DFT results

We ran r²SCAN on the palladium cadmium phosphide Pd5CdP (P4/mmm, tetragonal) and found that its density is 10.35 g/cm³, its energy above competing phases is -32 meV/atom, its cohesive energy is 4.06 eV/atom and its states at Fermi level is 0.30 per eV per atom.
We ran PET-MAD corrected by r2SCAN, by classical dynamics on Ra3La4O9 (R3) (element: O, temperature: 1200, vacancies: 2) (remark: the mean slope of a curved Arrhenius plot) and found that its activation energy of O's diffusion with 2% of its sites empty, in dynamics under a potential corrected by DFT is 0.95 eV.
When L12 Ni3Ti(100) surface (Pm-3m, cubic) (non-spin-polarized) is calculated with GGA-PBE, the surface energy is 2.4 J/m2.
When the (001) surface of KYNi4Ge4 (P4/mmm) (no spin) is calculated with r²SCAN, the work function is 1.2 eV.
When the Zr-Cu-Ga compound Zr2CuGa5 (I4/mmm, tetragonal) is calculated with r²SCAN, the volume is 16 Å³/atom.
When Si: the Si(001) surface with 4 N and 2 H added, structure 5fad80 is calculated with PBEsol, the energy from the start is -0.66 eV.
When the strontium zinc nitride Sr2ZnN2 (I4/mmm, tetragonal) is calculated with r2SCAN+rVV10, the energy of formation is -0.8 eV/atom.
We ran PBE-D3 on GaSc[Rh(CN)6]2 and found that its density is 1.84 g/cm³ and its largest sphere that fits is 3.88 Å.
When TaIr (Pmma) is calculated with r²SCAN, the density is 19.54 g/cm³, the energy above competing phases is 10 meV/atom, the cohesive energy is 8.18 eV/atom and the states at Fermi level is 0.70 per eV per atom.
When cubic zinc thioindate (Fd-3m, cubic) is calculated with r2SCAN+rVV10, the energy of formation is -0.8 eV/atom.
We ran r2SCAN+rVV10 on Sr2AlSbO6 (Fm-3m) and found that its volume is 12 Å³/atom.
We ran RPBE on the (001) face of Rh-In-Sn compound Rh2InSn3 (Cmmm, orthorhombic) and found that its adsorption energy of O by RPBE is 0.90 eV, its adsorption energy of CO by RPBE is -0.68 eV and its adsorption energy of O less that of CO by RPBE is 1.58 eV.